First-principles data

Calculations on Mg2Cd3Se5 (I-4m2) with r2SCAN+rVV10 and r2SCAN yield a 11 component of the elastic stiffness tensor in Voigt notation of 78.7 GPa, a 12 component of the elastic stiffness tensor in Voigt notation of 33.1 GPa, a 13 component of the elastic stiffness tensor in Voigt notation of 46.9 GPa, a 33 component of the elastic stiffness tensor in Voigt notation of 62.6 GPa, a 44 component of the elastic stiffness tensor in Voigt notation of 22.7 GPa and a 66 component of the elastic stiffness tensor in Voigt notation of 8.8 GPa.
Calculations on BiCd2O2(AsO4) (Cmc2_1) with DFT (r2SCAN) yield a 44 component of the elastic stiffness tensor in Voigt notation of 29.4 GPa, a 55 component of the elastic stiffness tensor in Voigt notation of 30.7 GPa and a 66 component of the elastic stiffness tensor in Voigt notation of 9.9 GPa.
With r2SCAN+U and HSE06, we obtain for SrLaMo2O8 (I-4) a 11 component of the elastic stiffness tensor in Voigt notation of 162 GPa, a 12 component of the elastic stiffness tensor in Voigt notation of 96.6 GPa, a 13 component of the elastic stiffness tensor in Voigt notation of 56.4 GPa, a 33 component of the elastic stiffness tensor in Voigt notation of 125 GPa, a 44 component of the elastic stiffness tensor in Voigt notation of 35.2 GPa and a 66 component of the elastic stiffness tensor in Voigt notation of 50.4 GPa.
Calculations on BaGeO3 (P212121) with DFT (r2SCAN) yield a 11 component of the elastic stiffness tensor in Voigt notation of 97.1 GPa, a 12 component of the elastic stiffness tensor in Voigt notation of 48.6 GPa, a 13 component of the elastic stiffness tensor in Voigt notation of 33.2 GPa, a 22 component of the elastic stiffness tensor in Voigt notation of 96.8 GPa, a 23 component of the elastic stiffness tensor in Voigt notation of 35.4 GPa and a 33 component of the elastic stiffness tensor in Voigt notation of 80.0 GPa.